Simulation summary

Cd$_{2}$CuTlSb$_{2}$Se$_{4}$S$_{2}$ (I$\bar{4}$, #82) was studied in r2SCAN, where its crystallographic density D$_{x}$ equals 5.64 g/cc, its ΔE vs. competing phases equals 22 meV/atom and its cohesive energy (E$_{coh}$) equals 2.91 eV atom⁻¹.
Within PBEsol, ordered MoGa$_{0.75}$Al$_{4.25}$ (C2, #5) is found to have a crystallographic density D$_{x}$ of 4.80 g/cc, a ΔE vs. competing phases of -1 meV/atom and a total DOS at the Fermi energy of 0.17 per eV per atom.
Co$_{3}$Fe$_{5}$ (Im$\bar{3}$m, #229) was studied in r2SCAN, where its crystallographic density D$_{x}$ equals 8.30 g/cc, its ΔE vs. competing phases equals -1 meV/atom, its cohesive energy (E$_{coh}$) equals 4.87 eV atom⁻¹ and its total DOS at the Fermi energy equals 0.24 per eV per atom.
Within r²SCAN+rVV10, Hf$_{9}$Ga$_{5}$InN$_{9}$S$_{3}$Cl$_{3}$ (P$\bar{3}$, #147) is found to have a crystallographic density D$_{x}$ of 7.90 g/cc, a cohesive energy (E$_{coh}$) of 6.11 eV atom⁻¹ and a total DOS at the Fermi energy of 0.099 per eV per atom.
Within r²SCAN+rVV10, Bi$_{4}$AgTe$_{2}$ (P3m1, #156) is found to have a crystallographic density D$_{x}$ of 8.76 g/cc, a ΔE vs. competing phases of 64 meV/atom, a cohesive energy (E$_{coh}$) of 2.69 eV atom⁻¹ and a total DOS at the Fermi energy of 0.18 per eV per atom.
Within r²SCAN+rVV10, BiTlS$_{4}$ (Pcca, #54) is found to have a crystallographic density D$_{x}$ of 6.16 g/cc, a ΔE vs. competing phases of 41 meV/atom and a cohesive energy (E$_{coh}$) of 3.14 eV atom⁻¹.
Within r2SCAN, BePo (P6$_{3}$mc, #186) is found to have a crystallographic density D$_{x}$ of 7.16 g/cc, a ΔE vs. competing phases of 6 meV/atom and a cohesive energy (E$_{coh}$) of 3.11 eV atom⁻¹. In experiments on BePo (sphalerite, F-43m), the density is 7.3 g/cm³.
HfPt$_{3}$O$_{8}$ (P2/m, #10) was studied in r2SCAN, where its crystallographic density D$_{x}$ equals 10.12 g/cc, its ΔE vs. competing phases equals 64 meV/atom and its cohesive energy (E$_{coh}$) equals 5.20 eV atom⁻¹.
Al$_{2}$ZnSiN$_{4}$ (I$\bar{4}$, #82) was studied in r2SCAN, where its crystallographic density D$_{x}$ equals 4.10 g/cc and its cohesive energy (E$_{coh}$) equals 5.32 eV atom⁻¹.
MoWV (P3m1, #156) was studied in r2SCAN, where its crystallographic density D$_{x}$ equals 12.28 g/cc, its cohesive energy (E$_{coh}$) equals 6.20 eV atom⁻¹ and its total DOS at the Fermi energy equals 0.487 per eV per atom.
Within r2SCAN, gamma-samarium metaborate is found to have a crystallographic density D$_{x}$ of 5.38 g/cc and a ΔE vs. competing phases of 26 meV/atom.
Within HSE06, Ba3Tm4O9 (R32) is found to have a crystallographic density D$_{x}$ of 7.86 g/cc and a ΔE vs. competing phases of 3 meV/atom.
Within r²SCAN+rVV10, Cs7CuPb8 (Pa-3) is found to have a crystallographic density D$_{x}$ of 5.90 g/cc, a ΔE vs. competing phases of 64 meV/atom and a cohesive energy (E$_{coh}$) of 2.45 eV atom⁻¹.
Within r²SCAN+rVV10, scheelite-type ReKO$_{4}$ is found to have a crystallographic density D$_{x}$ of 4.91 g/cc, a ΔE vs. competing phases of -206 meV/atom and a cohesive energy (E$_{coh}$) of 5.45 eV atom⁻¹. Experimentally, ReKO4 (I41/a) has a density of 4.68 g/cm³ (tetragonal).
Within r2SCAN, sederholmite (NiSe) is found to have a crystallographic density D$_{x}$ of 7.05 g/cc and a ΔE vs. competing phases of -30 meV/atom. In experiments on NiSe (P63/mmc), the density is 7.2 g/cm³ (hexagonal, 298 K).
Within r²SCAN+rVV10, HfC (P63/mmc) is found to have a crystallographic density D$_{x}$ of 12.74 g/cc, a cohesive energy (E$_{coh}$) of 8.28 eV atom⁻¹ and a total DOS at the Fermi energy of 0.154 per eV per atom. In experiments on HfC (NaCl type, Fm-3m), the cohesive energy is 8.225 eV per atom. In experiments on HfC (cubic, Fm-3m), the density is 12.76 g/cm³ (theoretical density).
Within r2SCAN, Co$_{4}$Mn$_{3}$As$_{4}$ (R3m, #160) is found to have a crystallographic density D$_{x}$ of 7.02 g/cc, a ΔE vs. competing phases of 171 meV/atom, a cohesive energy (E$_{coh}$) of 3.78 eV atom⁻¹ and a total DOS at the Fermi energy of 0.34 per eV per atom.
WO$_{3}$ (P2$_{1}$/c, #14) was studied in r²SCAN+U, where its crystallographic density D$_{x}$ equals 7.26 g/cc and its ΔE vs. competing phases equals -57 meV/atom. Experiment gives WO3 (triclinic, P-1) a density of 7.16 g/cm³.
Mo$_{2}$V$_{3}$Ge$_{3}$ (P6$_{3}$/mcm, #193) was studied in PBEsol, where its crystallographic density D$_{x}$ equals 8.04 g/cc, its ΔE vs. competing phases equals 202 meV/atom and its total DOS at the Fermi energy equals 0.96 per eV per atom.
BiTlTe$_{2}$ (Fd$\bar{3}$m, #227) was studied in r²SCAN+rVV10, where its crystallographic density D$_{x}$ equals 8.05 g/cc, its ΔE vs. competing phases equals 6 meV/atom and its cohesive energy (E$_{coh}$) equals 2.82 eV atom⁻¹. When BiTlTe2 (R-3m) is measured, the density is 8.15 g/cm³ (X-ray density).
Within r2SCAN, PtAcAs (P2$_{1}$3, #198) is found to have a crystallographic density D$_{x}$ of 11.00 g/cc, a ΔE vs. competing phases of 190 meV/atom and a cohesive energy (E$_{coh}$) of 5.27 eV atom⁻¹.
MgErRbCl$_{6}$ (P312, #149) was studied in r²SCAN+rVV10, where its crystallographic density D$_{x}$ equals 3.00 g/cc and its ΔE vs. competing phases equals 22 meV/atom.
ordered Mg$_{0.5}$Cd$_{0.5}$SiAs$_{2}$ (I$\bar{4}$, #82) was studied in r2SCAN, where its crystallographic density D$_{x}$ equals 4.32 g/cc, its ΔE vs. competing phases equals -2 meV/atom and its cohesive energy (E$_{coh}$) equals 3.26 eV atom⁻¹.
BiScS3 (Pnma) was studied in r2SCAN, where its crystallographic density D$_{x}$ equals 4.90 g/cc, its ΔE vs. competing phases equals 8 meV/atom and its cohesive energy (E$_{coh}$) equals 4.32 eV atom⁻¹.